* diamond cubic Si [Fd-3m], pair made of a Ga substitutional and a Fe interstitial (Ga(Si)–Fe(i)), charge +1, spin 2, about Cs symmetry, nucleus: Si with 3 Si at 2.35 to 2.37 Å, 1 Ga at 2.44 Å and 1 Fe at 2.81 Å, 2.81 Å from the atom with the most spin: HSE06 (remark: the isotropic part lacks core polarization) ²⁹Si isotropic hyperfine coupling constant -9.02 MHz, ²⁹Si anisotropic hyperfine parameter b (with A∥ = a + 2b) -0.89 MHz